Computed values

Calculations on MnSnZr [P6_3/mmc] with DFT-r2SCAN yield a states at Fermi level with spin-orbit coupling of 0.65 per eV per atom.
Calculations on In5Sc2Zn [Amm2] with DFT-r2SCAN yield an interband ε2 (3 eV) of 17 and an interband ε2 (5 eV) of 5.9.
With DFT-r2SCAN, we obtain for Ga2Sn4Sr3 [C2/m] a states at Fermi level with spin-orbit coupling of 0.12 per eV per atom.
With DFT-r2SCAN, we obtain for FeMnSnTi [F-43m] a volume of 15.6 Å³/atom.